First-principles data

According to PBEsol, GeSiN2O [No. 4] has an energy of formation of -1.17 eV per atom.